Calculated properties

According to r2SCAN+rVV10, an isolated V adatom on the clean p(2×2) buckled-dimer Si(100) surface (remark: the adatom is metastable, as it's lower once it enters or rearranges the surface; it lies within the top layers, so is no ordinary adatom; functionals disagree on its spin) has a minimum adatom–Si distance in the ground-state adsorption geometry of 2.35 angstrom, a vertical adatom height in the most favourable adsorption site, referenced to the clean surface's outermost atom of 0.19 angstrom, a Bader charge in the ground-state adsorption site of 0.91 e and an absolute value of the Hirshfeld-projected spin moment on the adatom, most stable site of 1.56 μB.